First-principles data

Q: What does MACE-MPA-0+D3(BJ) (machine-learned potential) give for monoclinic YSc$_2$N$_3$ (#12) (+1.5% equibiaxial strain in (001), other strain components zero)?
A: The energy relative to the unstrained cell is 8.066 meV/atom and the mean in-plane stress, positive in tension is 6.834 GPa.

Q: What does GFN1-xTB (tight binding) give for a sheet of WMo$_2$S$_4$TeSe (biaxially strained in plane by -1.5%)?
A: The energy relative to the unstrained cell is 4.534 meV/atom and the mean in-plane stress, positive in tension is -1.618 N/m.

Q: What does SevenNet-0 (machine-learned potential) give for rhombohedral InGa$_2$AlO$_6$ (#146) (ε_[1-100] = -2.25%, uniaxial)?
A: The energy relative to the unstrained cell is 3.810 meV/atom and the uniaxial stress, positive in tension is -5.207 GPa.

Task: estimate the DFT-PBE result for tetragonal BaTiO$_3$ (#99) (biaxially strained by -1% in the (001) plane).
Answer: energy relative to the unstrained cell 1.885 meV/atom and mean in-plane stress, positive in tension -2.185 GPa

Task: estimate the MACE-MPA-0 (machine-learned potential) result for tetragonal ordered InP$_{0.125}$As$_{0.875}$ (#121) (biaxially strained by -0.75% in the (110) plane).
Answer: energy relative to the unstrained cell 1.007 meV/atom and mean in-plane stress, positive in tension -0.737 GPa

Task: estimate the PET-OMat-S (machine-learned potential) result for tetragonal ThRu$_2$Ge$_2$ (#139) (ε_[110] = +1.6%, uniaxial).
Answer: energy relative to the unstrained cell 3.426 meV/atom and uniaxial stress, positive in tension 3.636 GPa

Task: estimate the PET-MAD-S 1.6 (machine-learned potential) result for hexagonal PbFCl (#194) (ε_[0001] = +1%, uniaxial).
Answer: energy relative to the unstrained cell 0.243 meV/atom and uniaxial stress, positive in tension 0.364 GPa

Q: What does Stillinger-Weber (force field) give for trigonal ordered CdS$_{0.75}$Te$_{0.25}$ (#156) (-3.6% equibiaxial strain in (0001), other strain components zero)?
A: The energy relative to the unstrained cell is 34.16 meV/atom and the mean in-plane stress, positive in tension is -6.328 GPa.

Q: What does PET-OMAD-S+D3(BJ) (machine-learned potential) give for cubic ordered Mg$_{0.75}$Zn$_{0.25}$S (#221) (-2.25% equibiaxial strain in (001), other strain components zero)?
A: The energy relative to the unstrained cell is 11.93 meV/atom and the mean in-plane stress, positive in tension is -5.307 GPa.

Q: What does PET-OMAD-S (machine-learned potential) give for RuPtPdNi (Pmmm) (+1.5% shear strain between [001] and [010])?
A: The energy relative to the unstrained cell is 1.265 meV/atom and the shear stress is 1.995 GPa.

Task: estimate the DFT-PBE result for cubic SrTiO3 (Pm-3m) (-0.8% uniaxial strain along [111]).
Answer: energy relative to the unstrained cell 0.719 meV/atom and uniaxial stress, positive in tension -2.218 GPa

Task: estimate the r²SCAN+D4 result for tetragonal BiOBr (P4/nmm) (+1.5% uniaxial strain along [100], other dimensions held).
Answer: energy relative to the unstrained cell 1.680 meV/atom and uniaxial stress, positive in tension 1.816 GPa

Task: estimate the GFN1-xTB (tight binding) result for trigonal InGa$_2$P$_3$ (#156) (ε_[0001] = -1%, uniaxial).
Answer: energy relative to the unstrained cell 0.828 meV/atom and uniaxial stress, positive in tension -1.141 GPa

Q: What does MACE-MPA-0 (machine-learned potential) give for rutile TiO$_2$ (#136) (biaxially strained by +2.25% in the (001) plane)?
A: The energy relative to the unstrained cell is 10.44 meV/atom and the mean in-plane stress, positive in tension is 6.665 GPa.

Q: What does MACE-MPA-0 (machine-learned potential) give for tetragonal TiNb$_3$Co$_8$ (#115) (biaxially strained by -1% in the (001) plane)?
A: The energy relative to the unstrained cell is 2.078 meV/atom and the mean in-plane stress, positive in tension is -2.657 GPa.

Task: estimate the EAM (force field) result for Co2NiCu2 (Imm2) (-0.5% biaxial strain in the (010) plane).
Answer: energy relative to the unstrained cell 0.310 meV/atom and mean in-plane stress, positive in tension -0.897 GPa

Task: estimate the DFT-PBEsol result for Co2NiSi6 (P-3m1) (-1.5% biaxial strain in the (0001) plane, other dimensions held) (remark: doubtful).
Answer: energy relative to the unstrained cell 8.171 meV/atom

Task: estimate the GFN1-xTB (tight binding) result for SnSi4Ge11 (Pm) (-1% biaxial strain in the (010) plane).
Answer: energy relative to the unstrained cell 1.900 meV/atom and mean in-plane stress, positive in tension -1.282 GPa

Q: What does Stillinger-Weber (force field) give for Cd2SSe (P-4m2) (+1.5% biaxial strain in the (110) plane)?
A: The energy relative to the unstrained cell is 3.767 meV/atom and the mean in-plane stress, positive in tension is 1.505 GPa.

Task: estimate the SevenNet-0+D3(BJ) (machine-learned potential) result for ilmenite-type MgSnO$_3$ (#148) (-1.5% equibiaxial strain in (0001), other strain components zero).
Answer: energy relative to the unstrained cell 6.403 meV/atom and mean in-plane stress, positive in tension -6.163 GPa

Q: What does PBE+D3(BJ) give for InGaAl2N4 (I-42m) (+4.5% shear strain between [100] and [001])?
A: The energy relative to the unstrained cell is 10.01 meV/atom and the shear stress is 6.064 GPa.

Q: What does PET-MAD-S 1.6 (machine-learned potential) give for trigonal Sc$_2$InN$_3$ (#164) (biaxially strained by -1.2% in the (0001) plane)?
A: The energy relative to the unstrained cell is 4.953 meV/atom and the mean in-plane stress, positive in tension is -5.780 GPa.

Task: estimate the DFT-PBE result for rocksalt LiCl (ε_[111] = +1%, uniaxial).
Answer: energy relative to the unstrained cell 0.323 meV/atom and uniaxial stress, positive in tension 0.603 GPa

Q: What does PET-OMat-S (machine-learned potential) give for cubic Ba$_2$CaOsO$_6$ (#225) (biaxially strained by +2.25% in the (111) plane)?
A: The energy relative to the unstrained cell is 8.276 meV/atom and the mean in-plane stress, positive in tension is 3.783 GPa.